Calculated properties

[MEAM (force field)] Co4Cu in I4/m: lowest optical phonon frequency at Γ (imaginary shown as negative) = 177.1 cm-1